First-principles data

NH/β-Mo2N(001) (mixed Mo/N termination)
functional: rev-vdW-DF2
net Bader charge on the adsorbate: -0.95 e
work function change on adsorption (one adsorbate per 1.08 nm²): -0.17 eV
highest harmonic wavenumber of the adsorbate: 3289 cm-1

face-centered cubic Co, S_Co center
functional: GGA-PBEsol
remark: the same calculation in RPBE missed its lab check
relaxation volume: 0.4 Å³
slope of the formation energy with tensile biaxial strain in the (111) plane: -9 meV/%
slope of the formation energy with tensile strain under uniaxial stress along [100]: -2 meV/%

amorphous indium gallium zinc oxide with an atomic ratio of In:Ga:Zn = 2:1:1, O atom (neighbours Zn at 1.99 Å (which has 4 O), In at 2.07 Å (5 O), In at 2.24 Å (6 O); 2.63 Å from the defect) at interstitial H (charge -1; as H on metal; nearest metals In at 1.7 Å, In at 2.1 Å, Zn at 2.5 Å, In at 3.2 Å and In at 3.4 Å)
functional: r²SCAN
remark: not checked against measurements; a learned potential made the glass; usually not the lowest form at this charge; includes a lasting rearrangement of the glass; without the cell's charged background, about 0.2 eV higher per unit of positive charge; with the core hole its sign may differ
initial-state O 1s binding-energy shift (relative to its element's mean in the defect-free film): -0.71 eV
initial-state O 1s binding-energy shift (relative to the same atom without the defect): -0.74 eV

Si_W in a-W4N, average over sites
functional: PBEsol on r²SCAN geometries
remark: not checked against measurements; a learned potential made the glass; sites were chosen for an easy hop of the host's atom
binding energy to a neighbouring W vacancy (positive if they attract): 0.08 eV
barrier to hop into a neighbouring W vacancy: 0.46 eV
activation energy of the vacancy hop relative to W's own (barrier difference less binding): -0.29 eV

zinc-blende Si0.5Ge0.5, Mn_Si center, ordered-alloy cell, N↑ − N↓ equivalent to 3 μB with defect charge 0 and 4 μB with defect charge -1
functional: HSE
remark: may be a broken-symmetry spin state; such energies were too low in their lab check
vertical emission energy if radiative (electron capture at charge 0): 0.63 eV
vertical photoionization energy (electron release from charge -1): 0.78 eV
vertical emission energy if radiative (hole capture at charge -1): 0.31 eV
vertical photoionization energy (hole release from charge 0): 0.46 eV

amorphous Ta2O5 with 4.7 OH/nm², reaction O-H* + Zr(NMe2)4 → O-Zr(NMe2)3* + HNMe2 (first ligand exchange), A = 1.27 nm² per surface cell
functional: r²SCAN+rVV10
remark: not checked against measurements; one patch of a glass that a learned potential made; other bonds change too
reaction energy (from the separated reactants to the separated products): -1.78 eV
desorption energy of the gaseous product: 0.41 eV

the reaction SiCl2OCH(CH3)2* → CH3CH(CH3)O* + SiCl2* on Si-terminated C54-TiSi2(111)
functional: optB88-vdW//rev-vdW-DF2
remark: the same calculation in rev-vdW-DF2 missed its lab check
activation barrier from the adsorbed reactant: 0.68 eV

thermal ALD of CoSi on Co/Si-terminated CoSi(100) from Co(acac)3, then SiH3CH3, doses: 10 Pa for 2 s then 100 Pa for 10 s, with 5 s purges, acac: acetylacetonate
functional: a mean-field microkinetic model on rev-vdW-DF2 (worse than guessing on published processes)
remark: this model missed its lab check; the model has no sink for the precursor's carbon, so any that stays limits growth; no growth of CoSi, with solid SiO2 favoured; that may be false, as this functional puts deposition too far uphill; not yet steady
net Co growth per cycle (100 °C): 0.00 atoms/nm²
net Si growth per cycle (100 °C): 0.0062 atoms/nm²

the gas-phase dissociation SnH2Cl → SnHCl + H
functional: CCSD(T)//ωB97X-D3(BJ)
remark: not checked against measurements
bond dissociation energy at 0 K: 1.55 eV

gaseous MnCl3, name: manganese trichloride
functional: binary-encounter-Bethe (BEB) theory on Hartree-Fock orbitals with an ωB97M-V threshold
remark: not checked against measurements; its ionization threshold is unsure; Hartree-Fock's electronic state may differ from DFT's
total electron-impact ionization cross section at 12 eV: 0.0478 Å²
total electron-impact ionization cross section at 15 eV: 1.06 Å²
total electron-impact ionization cross section at 20 eV: 3.95 Å²
total electron-impact ionization cross section at 30 eV: 7.72 Å²
total electron-impact ionization cross section at 50 eV: 10.9 Å²
total electron-impact ionization cross section at 70 eV: 11.6 Å²

amorphous InGaZnO4 with 6.9 OH groups/nm², N atom (bonded to 3 H, and to Ga of the surface; donating an H bond to O) of intact adsorbed NH3, coverage = 0.86/nm2
functional: PBEsol ΔSCF on r²SCAN+rVV10 geometries
remark: its lab check passed, but had no case like this; one small patch, and a learned potential made the glass; the surface is metastable, as it has a lower form
core-level N 1s binding energy (from the vacuum level of the adsorbate-free surface, calibrated to one measured line): 405.22 eV

near-interface regular oxygen atom, a-HfO2 on a-InGa3Zn2O8, 3.4 Å into the amorphous HfO2 from interface 1, total charge +1, reaction: O-H → H on another O, sought towards the channel's middle
functional: r²SCAN
remark: one path at one site in one model; an end point may not be fully relaxed; may include a change elsewhere in the stack; the path dips below its end; only H's modes are counted; not checked against measurements
zero-point correction to the forward barrier (with hydrogen): -0.028 eV
zero-point correction to the forward barrier (with deuterium): -0.020 eV
zero-point correction to the reverse barrier (with hydrogen): -0.035 eV
zero-point correction to the reverse barrier (with deuterium): -0.025 eV
zero-point correction to the reaction energy (with hydrogen): 0.007 eV
zero-point correction to the reaction energy (with deuterium): 0.005 eV

the aqueous cleavage of the Si-O bond of SiH2(OSiH3)-OSiH3 (a cluster model of hydrogen silsesquioxane) by F⁻, 3 further explicit waters, etchant at 1 mol/L, associative path
functional: ωB97M-V/SMD//B3LYP-D4
remark: this method missed its lab check; the change with temperature is unreliable; rough, as its top isn't a saddle
Gibbs energy barrier at 80 °C (largest rise from the reactants or any minimum reached first): 127.6 kJ/mol
log10 of the Eyring rate per bond in s⁻¹ (80 °C, 1 mol/L of etchant): -6.0

bare W(110) surface, Mo(CO)6 adsorbed on a full inhibitor layer of 1-hexyne (bound by BuCCH → C6H9* + ½ H2; 5.4 per nm²), less one molecule per cell,, at a gas pressure of 10 Pa, in a 1.48 nm² simulation cell
functional: transition-state theory on r²SCAN+rVV10
remark: not checked against measurements; its electronic state is in doubt; with estimated vibrations
log10 of the equilibrium fractional coverage by the intact molecule, ignoring reactions (250 °C): -8.7

acac ligand loss from Zn(acac)* to give Zn* + acac* on Ru(0001), acac: acetylacetonate
functional: optB88-vdW//rev-vdW-DF2
remark: the same calculation in rev-vdW-DF2 missed its lab check; the saddle has no imaginary mode on a rigid slab
activation barrier from the adsorbed reactant: 0.03 eV

gaseous RuFCl2⁺, triplet, cation of: dichlorofluororuthenium
functional: PBE0-D3(BJ)//ωB97X-D3(BJ)
remark: the singlet is spin-contaminated, so the true gap is probably about twice this; a ground state's spin is unsure
electronic energy of the singlet relative to the triplet: 0.33 eV